ZrIn6 in #225 | PBEsol | compression modulus 61 GPa
ScInAl2N4 in #12 | r²SCAN | formation energy per atom -1.2 eV atom⁻¹
TaNbPd10 in #12 | HSE06 | density of states N(E) averaged over approximately EF ± 0.4 eV 0.369 states/eV per atom
CsAgO2 in #15 | LDA | average volume per atom 23 A^3/atom
InAsS3 in #12 | r²SCAN+D3(BJ) (remark: without LO-TO splitting) | top zone-centre optical mode 353 cm^-1
BaWO4 in #141 | LAK | theoretical bandgap energy 4.9 eV
YLuHgO2 in I4mm | HSE06 | lowest zone-center optical phonon frequency (negative if imaginary) 64.23 cm^-1
CaMgPd2Zn in #119 | PBEsol | ρ(300 K) 8 μΩ cm
ZrW3S7Se in P3m1 | LDA | theoretical bandgap energy 0.0 eV
CsGeSbI6 in P312 | LDA (remark: doubtful: it relaxed to a cell whose proportions differ from the given one's by over 8%; without LO-TO splitting) | top zone-centre optical mode 169 cm^-1
Ga3Sn in #221 | PBEsol | theoretical density 6.746 g cm⁻³ | mean distance to the closest neighbouring atom 3.056 Å | a 4.322 Å | mean bond length between the Ga site and its 12 nearest neighbours 3.056 Å
La3AuS6 in #2, biaxial ε∥ = -2.4%, (001) plane | HSE06 | average volume per atom 25 A^3/atom
Sn3Ge8Si in #156 | r²SCAN | formation energy per atom 0.1 eV atom⁻¹
Hf4S3Se3Te2 in #156 | v2-sregTM | density of states N(E) averaged over approximately EF ± 0.4 eV 0.234 states/eV per atom
hexagonal diamond Si in P63/mmc, +1.5% biaxial strain in the (0001) plane | LDA | lowest zone-center optical phonon frequency (negative if imaginary) 95.83 cm^-1
Ce2AuZnSi2 in #187 | HSE06 (remark: doubtful) | formation energy per atom -1.0 eV atom⁻¹
YLuGe2O7 in #5 | LDA (remark: doubtful: the cells may differ in a second way, such as a distortion that only some of them made, so their differences needn't come from the stated change) | average high-frequency dielectric constant 3.545
TiReSSe3 in #156 | rVV10 | c13 20.98 GPa | c33 49.34 GPa | c44 16.62 GPa | maximum site-projected spin moment 0.621 μ_B | VRH Poisson's ratio 0.359
WN2 in P-6m2, +1.2% biaxial strain in the (10-10) plane | PET-OMAD-S (machine-learned potential) | ΔE vs. the undeformed cell 6.592 meV atom⁻¹ | average in-plane stress (tensile positive) 9.223 GPa
K4NaLi3S2Se2 in Fmm2 | r²SCAN | formation energy per atom -1.4 eV atom⁻¹
InSe in I4/mmm | MACE-MPA-0 (machine-learned potential) | average volume per atom 33 A^3/atom
LuInV2O8 in #82 | r²SCAN+D3(BJ)-ATM | average high-frequency dielectric constant 5.096 | directionally averaged long-wavelength refractive index 2.257 | signed birefringence (nε − nω) -0.125
Cu2Ga2Se3S in #5, external pressure of 4 GPa | r²SCAN | a 12.04 Å | cell parameter along the b axis 5.453 Å | c lattice constant 5.435 Å | theoretical density 5.568 g cm⁻³ | mean distance to the closest neighbouring atom 2.297 Å
KHBr2 in #140 | LAK | average volume per atom 27 A^3/atom